[HISS] O dangling bond (backed by one Si) near the interface of SiO2 on Si(001) under 1.5% biaxial compression, 5.4 Å from interface 1 on the amorphous SiO2 side (remark: one site in one model; shallow levels aren't counted; a nearby site is lower; a lower state of another sort isn't counted): stable charge state q for EF = EV (Si) = 0.00 e, most stable charge state for a Fermi level at the Si conduction-band edge = -1 e